Calculated properties

formula  system  method  remark  Si-F distance at the transition state (a bond that the reaction forms) [Å]  O-H distance at the transition state (a bond that the reaction forms) [Å]  scissile F–H bond length in the transition structure [Å]  scissile Si–O bond length in the transition structure [Å]
α-cristobalite SiO2(101) with 4.9 × 10¹⁴ NH2 cm⁻²  etch step (*O)3Si(NH2) + HF(g) → (*O)2SiF(NH2) + *OH (HF breaking the Si-O back bond), A_cell = 1.63 nm²  r²SCAN+rVV10  the saddle covers only a later part of the step; the surface is metastable, as it has a lower form  1.66  0.97  2.06  2.16